crystal	space group	theory	electron band mass [mₑ]
monoclinic NpSrRb₂Te₄	P2/m	r2SCAN+rVV10	5.50
triclinic C₂₀H₂₄N₂O₁₀	P-1	r2SCAN+rVV10	2.30
cubic Cs₃AsS₄ (cesium tetrathioarsenate)	I-43m	r2SCAN+rVV10	1.10
monoclinic C₁₀H₈N₆	P2₁/c	r2SCAN+rVV10	3.40
rhombohedral PuGaIn₂Br₆	R3	r2SCAN+rVV10	24.00
monoclinic C₈H₅F₃O₂	P2₁/c	r2SCAN+rVV10	10.00
monoclinic TiFeLi₂O₄	Cc	r2SCAN+U	1.70
monoclinic ScPaSr₂Sb₄	P2/m	r2SCAN+rVV10	0.50
CsLiWO4	Cc	r2SCAN	0.61
monoclinic Tl₃LiO₂	C2/m	r2SCAN+rVV10	0.40
orthorhombic PbCsF₅	Imma	r2SCAN	0.99
orthorhombic TaYEu₂O₇	Cmcm	r2SCAN	11.00